Compound  Space group  Case  Functional  Remark  Result
rhombohedral MoSSe  #160  two-dimensional (2D) nanosheet, thickness 1 layer  HSE06+D3  -  nearest-neighbor distance averaged over all atoms 2.428 angstrom; separation of the outermost nuclei along the surface normal 3.204 angstrom; cell parameter a 3.200 angstrom
θ-TaN  P-6m2  Ti substituting for Ta, 1 in 18  HSE06  -  DOS within ~0.4 eV of EF 0.162 states/eV per atom
trigonal B6P2AsSb3  #156  neutral boron antisite on the antimony site (B(Sb)) (site 2 of 3), 48-atom supercell  r²SCAN  -  mean outward displacement of first-shell atoms from the defect site -0.361 angstrom; displacement d_max of the most displaced host atom 0.365 angstrom
Cu2HgSnTe4  I-42m  Br substituting for Te, 1 in 16  GGA-PBEsol  -  calculated occupied-unoccupied gap 0.000 eV
rhombohedral SnIn2MgO6  #146  neutral xenon interstitial (Xe(i)), 40-atom simulation cell, with respect to the elemental phases  HSE06  doubtful: it includes the strain energy of another functional's geometry  defect formation energy 10.41 eV
rhombohedral Sb2Se2Te  #166  substitutional arsenic impurity at the antimony site (As(Sb)), 1 out of 14  LDA  doubtful: it includes the strain energy of another functional's geometry  substitution energy 0.53 eV
TiAl3-type Pd3Ta  -  substitutional tin impurity at the palladium site (Sn(Pd)) (site 2 of 2), 1 out of 27  GGA-PBEsol  -  DOS within ~0.4 eV of EF 0.469 states/eV per atom
monoclinic LaBa3O4  #12  -  vdW-DF-cx  doubtful: it includes the strain energy of another functional's geometry  formation energy -2.93 eV atom⁻¹
Hf6CoP2  P31m  -  r²SCAN  -  DOS within ~0.4 eV of EF 0.654 states/eV per atom
orthorhombic CuLaCaSe2Te  #63  substitutional magnesium impurity at the copper site (Mg(Cu)), 1 out of 6  vdW-DF3-opt1  -  substitution energy -0.29 eV
orthorhombic Ir2MoTi3  #65  (100) face, 4.4 Å thick layer  GGA-PBEsol  -  DOS within ~0.2 eV of EF 0.940 states/eV per atom
tetragonal Pd6MoMg  #123  substitutional cobalt impurity at the palladium site (Co(Pd)) (next to 4 Mo and 8 Pd), 1 out of 24  r²SCAN  -  cell parameter a 3.886 angstrom; unit cell dimension c 7.863 angstrom; average distance from the dopant site to its 12 nearest neighbors 2.679 angstrom; volumetric strain based on volume per atom -0.984 %
orthorhombic FeLi2Br4  #65  -  HSE06  -  calculated largest gap near EF 3.739 eV; calculated occupied-unoccupied gap 3.739 eV; maximum site-projected spin moment 3.689 μ_B
MnS2O6F2  P-3  neutral F vacancy, 33-atom cell, from the pure elements  rVV10  -  defect formation energy 2.81 eV
trigonal NaGeBiTe3  #156  neutral interstitial bismuth (Bi(i)), 24-atom simulation cell, with respect to the elemental phases  PET-OMat-S (machine-learned potential)  -  defect formation energy 2.39 eV
Hf3RhS6  R-3  -  GGA-PBEsol  -  bulk elastic modulus 82 GPa
trigonal Zn3Hg2CdS6  #156  substitutional indium impurity at the zinc site (In(Zn)) (site 1 of 3), 1 out of 12  HSE06  -  calculated largest gap near EF 1.145 eV; calculated occupied-unoccupied gap 0.000 eV
monoclinic NbTa2CaO8  #8  -  r²SCAN  -  mean interatomic distance between niobium and its 5 nearest neighbouring atoms 2.033 angstrom; mean interatomic distance between tantalum and its 5 nearest neighbouring atoms 1.973 angstrom
trigonal Cu2YLaSi2  #164  (11-20) face, 6.2 Å thick layer  HSE12s+SOC  doubtful: the cells may differ in a second way, such as a distortion that only some of them made, so their differences needn't come from the stated change  E_vac − EF 3.84 eV
orthorhombic Au2InSb  #59  -  MACE-MPA-0 (machine-learned potential)  without LO-TO splitting  top zone-centre optical mode 157 cm⁻¹
triclinic Pb7S4Se3  #1  -  GGA-PBEsol  -  calculated occupied-unoccupied gap 0.143 eV
cubic Cu4RhTa  #216  -  GGA-PBEsol  -  DOS within ~0.4 eV of EF 0.416 states/eV per atom
hexagonal WTaCN  #187  neutral tungsten vacancy (V(W)) (next to 6 C), 32-atom supercell  r²SCAN  -  DOS within ~0.4 eV of EF 0.213 states/eV per atom
cubic TaGe  #198  substitutional silicon impurity at the germanium site (Si(Ge)), 1 out of 16  r²SCAN  -  DOS within ~0.4 eV of EF 0.334 states/eV per atom